Compound, Space group, experimental value, Method, Result
tetragonal SrAg2Sn2, "I4/mmm, No. 139", -, r2SCAN, elastic stiffness C11 69.3 GPa; elastic stiffness C12 39.8 GPa; elastic stiffness C13 52.7 GPa; elastic stiffness C33 75.2 GPa; elastic stiffness C44 16.2 GPa; elastic stiffness C66 22.2 GPa
monoclinic strontium titanate (SrTiO3), "P21/m, No. 11", "SrTiO3 (Pm-3m): smallest direct gap = 3.74 eV (photoelectrolysis quantum efficiency); SrTiO3 (perovskite): band gap = 3.2 eV (n-type anode, band-gap light photon energy)", GW (G0W0 from r²SCAN), calculated min. direct gap 6.49 eV; Z factor at the valence band edge 0.76; spectral weight of the quasiparticle peak at the CBM 0.85; calculated band gap in the presence of spin-orbit coupling 6.26 eV; calculated minimum direct band gap with spin-orbit coupling 6.49 eV
orthorhombic TiPdZn, "Ama2, No. 40", -, r2SCAN, per-atom electron population of the occupied Ti(3d) states 3.0; occupied Ti 3d band centre relative to EF -1.97 eV; per-atom electron population of the occupied Pd(4d) states 9.3; occupied Pd 4d band centre relative to EF -3.85 eV; per-atom electron population of the occupied Zn(3d) states 9.9; occupied Zn 3d band centre relative to EF -7.71 eV
orthorhombic ZnAlMoO4, "Cmcm, No. 63", -, r²SCAN+U, B/G 2.88; longitudinal wave velocity 7.20 km s⁻¹; shear-wave speed cs 3.51 km s⁻¹; Debye sound velocity vD 3.94 km s⁻¹; characteristic Debye temperature Θ 523 K; κ_min 1.6 W/m-K
orthorhombic SrLaAu10, "Pmmm, No. 47", -, r2SCAN, per-atom electron population of the occupied La(5d) states 2.1; occupied La 5d band centre relative to EF -3.29 eV; per-atom electron population of the occupied La(4f) states 0.2; occupied La 4f band centre relative to EF -2.83 eV; per-atom electron population of the occupied Au(5d) states 9.7; occupied Au 5d band centre relative to EF -4.70 eV
hexagonal Sc2Ni3Ga, "P63/mmc, No. 194", -, r2SCAN, color coordinate L* 82; CIELAB a* 3; b* coordinate in CIELAB colour space 3; chroma C* 4
trigonal BaRuZnH6, "P312, No. 149", -, r2SCAN, volume 11.7 Å³ per atom
orthorhombic NaBaNdSi3O9, "P212121, No. 19", -, r2SCAN, Ba quadrupolar coupling magnitude 46.4 MHz; highest zero-field quadrupole resonance frequency of the Ba nuclei 25.0 MHz
triclinic Ag14Sn2Te9, "P-1, No. 2", -, r²SCAN+rVV10, average volume of silver atoms by Bader partitioning 21.0 Å³; average volume of tin atoms by Bader partitioning 25.6 Å³; average volume of tellurium atoms by Bader partitioning 33.2 Å³
hexagonal Y3Mg3Rh2Ga, "P-62m, No. 189", -, r2SCAN, density of states at the Fermi level 0.56 per eV per atom
monoclinic Au3AlBi2, "Pm, No. 6", -, r2SCAN, elastic stiffness C46 -13.7 GPa
rhombohedral CaAu4Zn2Ga, "R-3m, No. 166", -, r2SCAN, color coordinate L* 85; CIELAB a* 4; b* coordinate in CIELAB colour space -6; chroma C* 7
α-copper(II) iodate, -, -, r2SCAN, average volume of copper atoms by Bader partitioning 9.5 Å³; average volume of iodine atoms by Bader partitioning 16.3 Å³; average volume of oxygen atoms by Bader partitioning 15.0 Å³
tetragonal TiIrCuZn, "I-4m2, No. 119", -, r2SCAN, elastic stiffness C11 216 GPa; elastic stiffness C12 171 GPa; elastic stiffness C13 172 GPa; elastic stiffness C33 267 GPa; elastic stiffness C44 88.7 GPa; elastic stiffness C66 108 GPa
triclinic C36H30As2N2O4Pd, "P-1, No. 2", -, r²SCAN+rVV10, ΔHf 0.00 eV per atom
monoclinic Cs3VO2(SO4)2, "P2/c, No. 13", -, r²SCAN shifted to the HSE06 gap, "n (λ = 589 nm, E at 18° to a) 1.60; n(589 nm) at 38° from c 1.64; b-axis refractive index at 589 nm 1.64"
rhombohedral La2SI2, "R-3m, No. 166", -, r²SCAN+rVV10, electric field gradient asymmetry η at the iodine nucleus 0.00; I quadrupolar coupling magnitude 52.1 MHz; highest zero-field quadrupole resonance frequency of the I nuclei 15.6 MHz
LaNiIrGa2, I-4m2, -, r2SCAN, ΔHf -0.67 eV per atom
tetragonal SrCoAl6, "P4/mmm, No. 123", -, r2SCAN, reflectivity (450 nm) 53 %; reflectivity (550 nm) 54 %; reflectivity (633 nm) 50 %; reflectivity (650 nm) 48 %
tetragonal CaTi2Ir2, "I4/mmm, No. 139", -, r2SCAN, Ca 3d contribution to N(EF) in states per eV per Ca atom 0.37; Ti 3d contribution to N(EF) in states per eV per Ti atom 1.23; Ir 5d contribution to N(EF) in states per eV per Ir atom 0.19
trigonal CaNi2F6, "P-31m, No. 162", -, r²SCAN+U, valence-band effective DOS at 300 K 3.5e+21 cm^-3; spacing between the uppermost valence band and the next one of like spin 0.00 eV; energy distance to the opposite-spin VBM 0.01 eV
monoclinic K2AuTlO, "P21/m, No. 11", -, r²SCAN+rVV10, nearest-neighbour bond length d(Tl–O) 2.17 angstrom; nearest-neighbour bond length d(K–O) 2.57 angstrom; nearest-neighbour bond length d(Au–Tl) 2.92 angstrom
monoclinic Cu5Zn2, "C2/c, No. 15", -, r2SCAN, per-atom electron population of the occupied Cu(3d) states 9.8; occupied Cu 3d band centre relative to EF -3.19 eV; per-atom electron population of the occupied Zn(3d) states 10; occupied Zn 3d band centre relative to EF -7.74 eV
orthorhombic La3Cu4Si4, "Immm, No. 71", -, r2SCAN, average interband ε₂ between 800 and 2500 nm 19